First-principles data

Formula; Symmetry; Method; Result
Ba2CaSe4Sr; P2/m; r2SCAN+rVV10; "elastic shear modulus 27.2 GPa; Young's modulus E 67.8 GPa; Poisson's ratio (μ) 0.25; D_calc 4.67 g cm⁻³; B 44.7 GPa; universal anisotropy index A^U 0.80"
FePd9Ti2; P4/mmm; r²SCAN; max. atomic-sphere spin moment ms 3.64 Bohr magnetons